First-principles data

| formula | symmetry | functional | remark | direct-transition absorption onset at α = 1 × 10⁴ cm⁻¹ [eV] | calculated onset–gap separation (E_onset − E_gap) [eV] | direct-transition absorption onset at α = 10 × 10⁴ cm⁻¹ [eV] | direct optical absorption coefficient α at λ = 589 nm [per μm] | theoretical maximum power conversion efficiency of a 0.5 μm thick solar cell from direct absorption [%] |
|---|---|---|---|---|---|---|---|---|
| Rb3Sc(AsO4)2 | P-3m1 | r2SCAN shifted to the HSE06 gap | - | 6.39 | 0.61 | 6.77 | 0.00 | 0.0 |
| monoclinic VCl3·6H2O | P21/c | r2SCAN+U+rVV10 shifted to the HSE06 gap | - | 3.56 | 0.14 | 6.17 | 0.00 | 0.3 |
| trigonal CoSrIO6 | P312 | r2SCAN shifted to the HSE06 gap | - | 4.44 | 0.26 | 4.62 | 0.00 | 0.0 |
| orthorhombic GaMg2PN4 | Pmn21 | r2SCAN shifted to the HSE06 gap | - | 4.72 | 0.66 | 5.59 | 0.00 | 0.0 |
| tetragonal DyPS4 | I41/acd | r2SCAN shifted to the HSE06 gap | 4f levels left out | 3.27 | 0.06 | 4.14 | 0.00 | 2.2 |
| C3H5CdCl3N2 | C2/c | r2SCAN+rVV10 shifted to the HSE06 gap | - | 5.56 | 0.29 | 6.00 | 0.00 | 0.0 |
| trigonal yttrium(III) chloride (YCl3) | P-31c | r2SCAN+rVV10 shifted to the HSE06 gap | - | 6.28 | 0.24 | 6.42 | 0.00 | 0.0 |
| C4H4CoN2O6V2 | C2/c | r2SCAN+rVV10 shifted to the HSE06 gap | - | 3.07 | 0.09 | 3.35 | 0.00 | 3.7 |
| monoclinic C10H16AgF6N4P | C2/c | r2SCAN+rVV10 shifted to the HSE06 gap | - | 3.52 | 0.00 | 3.52 | 0.00 | 1.2 |
| orthorhombic OsRb2F8 | Imm2 | r2SCAN shifted to the HSE06 gap + SOC | - | 5.60 | 2.66 | 6.99 | 0.00 | 0.4 |
| Sr2EuPaO6 | C2/m | r2SCAN shifted to the HSE06 gap | - | 3.51 | 0.12 | 3.66 | 0.00 | 1.1 |
| hexagonal potassium strontium carbonate fluoride (KSr(CO3)F) | P-6m2 | r2SCAN shifted to the HSE06 gap | - | 7.30 | 1.39 | 8.54 | 0.00 | 0.0 |
| monoclinic ZrNaRbS3 | C2/c | r2SCAN+rVV10 shifted to the HSE06 gap | - | 3.00 | 0.11 | 3.30 | 0.00 | 4.4 |
| KYVBr6 | P-31c | r2SCAN+U+rVV10 shifted to the HSE06 gap | - | 4.16 | 0.12 | 5.91 | 0.00 | 0.0 |
| trigonal ScBiTeO6 | P-31c | r2SCAN shifted to the HSE06 gap | - | 3.69 | 0.22 | 4.30 | 0.00 | 0.8 |
| monoclinic Y3LaO6 | C2 | r2SCAN shifted to the HSE06 gap | - | 5.37 | 0.18 | 6.13 | 0.00 | 0.0 |
| trigonal UMgNaCl6 | P-31c | r2SCAN+U shifted to the HSE06 gap | - | 3.27 | 0.00 | 3.62 | 0.00 | 2.4 |
| rhombohedral SrSeF6 | R-3m | r2SCAN shifted to the HSE06 gap | - | 5.38 | 0.09 | 5.41 | 0.00 | 0.0 |
| SrB2Br8 | C2/c | r2SCAN+rVV10 shifted to the HSE06 gap | - | 5.66 | 0.12 | 6.23 | 0.00 | 0.0 |
| KMgIrH6 | P312 | r2SCAN shifted to the HSE06 gap | - | 4.85 | 0.33 | 5.74 | 0.00 | 0.0 |
| monoclinic YSeO3F | P21/c | r2SCAN shifted to the HSE06 gap | - | 6.01 | 0.17 | 6.07 | 0.00 | 0.0 |
| monoclinic K2Fr3H5 | C2/m | r2SCAN+rVV10 shifted to the HSE06 gap | - | 3.15 | 0.08 | 3.65 | 0.00 | 3.3 |
| KLi2AcCl6 | R3 | r2SCAN+rVV10 shifted to the HSE06 gap | - | 6.33 | 0.15 | 6.67 | 0.00 | 0.0 |
| orthorhombic Bi2Ba6Te3O18 | Immm | r2SCAN shifted to the HSE06 gap | - | 3.82 | 0.66 | 4.10 | 0.00 | 0.3 |